Simulation summary

| crystal | system | method | remark | result |
|---|---|---|---|---|
| MoF6* → MoF5* + F* on Mo(321) precovered with 5.4 CH3/nm² | supercell area of 1.11 nm² | rev-vdW-DF2 | this method missed its lab check on clean surfaces' barriers; it may split as it lands; further bonds break past the saddle | intrinsic activation energy of the surface step, from the adsorbed reactant 0.00 eV |
| reaction Rh(acac)(cod)* → Rh(CH3C(O)CHC(CH2)O)(cod)* + H* on Rh(211) precovered with 7.3 CO per nm² | 1.78 nm² cell, acac: acetylacetonate, cod: 1,5-cyclooctadiene | r2SCAN+rVV10//rev-vdW-DF2 | the same calculation in rev-vdW-DF2 missed its lab check on clean surfaces' barriers; the barrier may be too high, as the path starts above the reactants' lowest state; the slab's lower magnetic state isn't used | intrinsic activation energy of the surface step, from the adsorbed reactant 0.59 eV; TS energy vs. gas-phase reactant -2.08 eV; change in apparent activation energy relative to the clean surface, both measured from the gas phase 1.80 eV |
| the reaction Ru(dmbd)(CO)3* → Ru(dmbd)(CO)2* + CO* on Al-terminated RuAl(100) precovered with 16.1 H per nm² | 1.61 nm² cell, dmbd: 2,3-dimethylbutadiene | r2SCAN+rVV10//rev-vdW-DF2 | the same calculation in rev-vdW-DF2 missed its lab check on clean surfaces' barriers; the barrier may be too high, as the path starts above the reactants' lowest state; the saddle has no imaginary mode on a rigid slab | intrinsic activation energy of the surface step, from the adsorbed reactant 0.93 eV; TS energy vs. gas-phase reactant -1.87 eV; change in apparent activation energy relative to the clean surface, both measured from the gas phase -1.38 eV |
| reaction Ru(CH2CHCH2)2(cod)* → Ru(CH2CHCH2)(cod)* + CH2CHCH2* on Ru(0001) precovered with 7.5 O per nm² | 1.59 nm² cell, cod: 1,5-cyclooctadiene | rev-vdW-DF2 | this method missed its lab check on clean surfaces' barriers; the saddle is mainly another motion than the bond's breaking | intrinsic activation energy of the surface step, from the adsorbed reactant 1.29 eV |
| the reaction BH2OC(CF3)(CHC(CF3)(O))* → BHOC(CF3)(CHC(CF3)(O))* + H* on Ir(211) | - | RPBE//rev-vdW-DF2 | a bond is so stretched that an adsorbate may be little more than its pieces; a lower, chelated state may have been missed; the barrier may be far too high, as the path may not begin at the reactant's lowest pose | intrinsic activation energy of the surface step, from the adsorbed reactant 0.86 eV |
| NiSi(010) surface step CH2NH2(ad) → CH2NH(ad) + H(ad) (Ni/Si-terminated, cell edges b < a < c) | - | r2SCAN+rVV10//rev-vdW-DF2 | the same calculation in rev-vdW-DF2 missed its lab check | intrinsic activation energy of the surface step, from the adsorbed reactant 0.96 eV |